DFT-r2SCAN predicts that GdRh3Si2 in P6/mmm has a bulk elastic modulus of 188 GPa.